Computed values

Cd displaced from its lattice site in GaP | GGA-PBEsol | relaxation volume of the defect pair: -4.84 Å3
Al displaced from its lattice site in InSb at −2% strain | GGA-PBEsol | relaxation volume of the defect pair: -22.7 Å3